When TiMo2GaC2 in P63/mmc, no. 194 is calculated with DFT (r2SCAN), the ε_2^inter(0.5 eV) is 65, the ε_2^inter(0.75 eV) is 23, the ε_2^inter(1 eV) is 22, the ε_2^inter(1.25 eV) is 29, the ε_2^inter(1.5 eV) is 27 and the ε_2^inter(2 eV) is 20.

We ran DFT (r2SCAN) on La2Cu3Sn6 in Cmcm, no. 63 and found that its ⟨q_Bader⟩(La) is 1.45 e, its ⟨q_Bader⟩(Cu) is -0.38 e and its ⟨q_Bader⟩(Sn) is -0.29 e.

We ran DFT (r2SCAN) on La2Rh2Sn3 in C2/m and found that its L* value is 77, its CIELAB a* is -1, its color parameter b* is 5 and its CIELAB chroma C* is 5.

We ran DFT (r2SCAN) on La4MgCo in C2/c, no. 15 and found that its cell volume per atom is 30.9 A^3/atom.